Simulation summary

compound & space group & system & theory & electronic density of states near the Fermi level (within about 0.4 eV) [states/eV per atom] \\
\hline
Y$_3$Ir$_7$Ni$_2$ intermetallic & C2/m & neutral Ir vacancy (V$_{Ir}$) (7-fold site), 36-atom supercell & vdW-DF3-opt2 & 0.816 \\